| Crystal | Symmetry | Theory | Bulk modulus [GPa] |
|---|---|---|---|
| CaLa6Se8 | Fm-3m | r2SCAN+rVV10 | 65 |
| hexagonal Zn₂AgMg₃Y₃ | P-62m | DFT-r2SCAN | 60 |